First-principles data

| Compound | Symmetry | Case | Functional | Result |
|---|---|---|---|---|
| monoclinic Sb$_2$AsSe$_2$ | C2/m | - | r2SCAN+rVV10 | volume per atom 26.7 Å3/atom |
| HfZr3O8 | P-1 | - | HSE06 | calculated E$_g$^dir 5.37 eV |
| KV3O8 | P21/m | (001) surface | r2SCAN+rVV10 | γ$_{surf}$ 0.30 J/m^2 |
| cubic V$_6$AuAl | Pm$\bar{3}$ | (2 2 1) surface | r2SCAN | γ$_{surf}$ 2.40 J/m^2 |